Calculated properties

When RhPt2In4 [C2/m] is calculated with r2SCAN meta-GGA, the volume per atom is 21 Å³ per atom.
When Dy2CuGa [P4/mmm] is calculated with r2SCAN meta-GGA (remark: not the ground state), the volume per atom is 22 Å³ per atom.
We ran DFT (PBEsol) on ZnCdMg3S3Se2 [Cm] and found that its volume per atom is 24 Å³ per atom.
When MoGaO4 [I41/a] is calculated with r2SCAN meta-GGA, the volume per atom is 10 Å³ per atom.